Compound & System & Functional & Remark & Result \\
\hline
interstitial N in a stack of orthorhombic Hf0.5Zr0.5O2 between W(001) electrodes & 1.5 Å from the electrode's outer plane at interface 1, 7.5×10¹³ per cm² & LAK & one site in one model & defect-to-electrode electron transfer (Bader charge analysis) -1.34; atoms-in-molecules (AIM) net charge on the nitrogen atom -1.70 e \\
a 4-atom Mo cluster on α-cristobalite SiO2(101) with 4.9 Si-CH3 per nm² & lowest form found, unreacted with the surface & PBEsol & the same calculation in r2SCAN+rVV10 missed its lab check; rests on an intact structure that is metastable against reacting with the surface; a cluster changed between flat and heaped in this method & per-atom dissociation energy of the supported cluster into isolated adatoms 3.26 eV; binding energy of one atom to the rest of the adsorbed cluster, relative to an isolated adatom (positive if bound) 5.19 eV; splitting energy into 2-atom + 2-atom adsorbed clusters 3.68 eV \\
a-InGaZnO4 (cooling rate 270 K/ps) & H atom (neighbours Ga at 1.52 Å (which has 3 O); nearest O at 2.22 and 2.57 Å) at interstitial H (charge -1; as H on metal; nearest metals Ga at 1.5 Å, Zn at 2.5 Å, In at 2.6 Å, Zn at 2.9 Å and In at 3.3 Å) & r2SCAN & such values missed their lab check, which had only other elements; a learned potential made the glass; usually not the lowest form at this charge & ²H QCC (C_Q) 0.083 MHz; electric field gradient asymmetry parameter 0.07 \\
a-Si3N4 with an areal density of 4.3 per nm² for NH2 and 4.3 per nm² for NH & (cyclopentadienyl)tris(dimethylamido)hafnium adsorbed on a full inhibitor layer of hexafluoroacetylacetone (enol) (bound by Hhfac + NH2* → C5HO2F6* + NH3; 1.7 per nm²), less one molecule per cell,, A = 1.16 nm² per cell & transition-state theory on rev-vdW-DF2//r²SCAN+rVV10 & not checked against measurements; one patch of a glass that a learned potential made; the slab has a lower form; with estimated vibrations & kB T² d ln k_des/dT for molecular desorption at 250 °C 0.85 eV; log10(k_des/s⁻¹) for molecular desorption at 150 °C 8.9; log10(k_des/s⁻¹) for molecular desorption at 250 °C 10.9; log10(k_des/s⁻¹) for molecular desorption at 350 °C 12.2 \\
HCl/α-Al2O3(0001) adsorption system (7.3 molecules nm⁻², initially clean surface) & removal of one surface atom as AlCl3(g), surface area of 1.37 nm² per cell & HSE06//r²SCAN+rVV10 & not checked against measurements; a rebuilt layer, which a real surface needn't reach; an upper bound & removal energy of the most easily removed site found, with surface species providing any ligands 0.64 eV \\
a free-standing (001) film of 2 cation layers cut from tetragonal (P42/nmc) HfO2 & indexed on a 3.6 × 3.6 × 5.2 Å cell, with 2 × (O replaced by 2 F) on each face per 25 Å² cell & r²SCAN on r²SCAN+rVV10 geometries & not checked against measurements; the film left that phase as it relaxed, and what it became depends on the search & slab excess energy over the bulk crystal and isolated HF and H2O at 0 K, divided by the combined area of both faces -1.564 J m-2; energy with respect to the bulk monoclinic (P21/c) phase and isolated HF and H2O molecules at 0 K -1093.5 meV per cation; absolute value of the vacuum-level discontinuity across the film 0.00 eV \\
reaction Ru(cyclo[C(CH(CH3)2)CHCHC(CH2)CHCH])* → Ru* + cyclo[C(CH(CH3)2)CHCHC(CH2)CHCH]* on Ru(0001) & - & rev-vdW-DF2 & this method missed its lab check & transition-state energy relative to the adsorbed reactant 0.33 eV \\
Si(111), with one F on each top Si atom & etch step (*Si)2SiF2 + HCl(g) → (*Si)SiClF2 + *SiH (HCl breaking the Si-Si back bond; once the site has reacted with 1 F2), 1.15 nm² cell & RPBE//r²SCAN+rVV10 & r2SCAN+rVV10 missed its lab check on barriers; an adsorbed atom starts beneath the surface & energy barrier from the adsorbed reactants to the transition state 1.90 eV; ETS (relative to separated reactants) 1.96 eV; overall energy barrier (largest rise from any state to a later one) 1.96 eV \\
adsorbate-free W(110) against non-crystalline Si3N4 with 4.3 NH2 and 4.3 NH per square nanometre & initial uptake of HfCl4 after the inhibitor (dimethylamino)dimethyl(octyl)silane (100 Pa; a layer with a one-molecule gap in each cell wherever it stays), gas-phase precursor at a pressure of 10 Pa & transition-state theory on r²SCAN+rVV10 (no better than guessing on published processes) & this method missed its lab check on sticking probabilities; first steps on ideal surfaces, not a film's selectivity; one patch of a glass that a learned potential made; the slab has a lower form; this approach missed its lab check on selectivity; uptake on Si3N4 may be too high; uptake on W(110) may be too high & log10 uptake rate on W(110) minus log10 uptake rate on Si3N4 at 150 °C 0.0; log10 uptake rate on W(110) minus log10 uptake rate on Si3N4 at 250 °C 0.0; log10 uptake rate on W(110) minus log10 uptake rate on Si3N4 at 350 °C 0.0 \\
Pca2₁ ZrO2 with 12.5% Gd on cation sites, compensated by vacancies on 3.12% of O sites & (111) film, 0% biaxial strain, one Zr28Gd4O62 SQS & PBEsol & not checked against measurements; a more distorted form of the stress-free polar phase is lower & one third of the trace of the static dielectric tensor at fixed strain 27.9; static relative permittivity εr along the film normal at constant strain 26.4; orientationally averaged ε∞ 5.31; static dielectric constant for E ∥ a (long axis), clamped cell 22.1; ε22^S (static) 28.2; clamped static relative permittivity along the polar axis c 33.4 \\
amorphous GaZnO_x (Ga/Zn = 1/1) & Ga atom (with a share of the trapped electrons; neighbours O at 1.82, 1.89 and 1.90 Å; nearest metal Zn at 2.41 Å; 2.09 Å from the defect) at an O vacancy holding one H (charge -1; as H on metal; the missing O was bonded to 2 Ga and 2 Zn; nearest metals Zn at 1.9 Å, Ga at 2.1 Å, Ga at 2.1 Å, Zn at 2.2 Å and Zn at 3.2 Å) & r2SCAN & such values missed their lab check; a learned potential made the glass; metals trap two of the electrons, and in HSE06 such forms are almost never as stable as charge +1; the sign means little, as η is near 1 & C_Q(⁷¹Ga) -15.7 MHz; electric field gradient asymmetry parameter 0.93 \\
ALD surface step N2H4* + Br* → NH2NH* + HBr* on Mo(110) with 3.6 nm⁻² of preadsorbed Br & in-plane cell area 1.12 nm² & r²SCAN+rVV10//rev-vdW-DF2 & not checked against measurements & ΔrE for separately adsorbed species 1.44 eV \\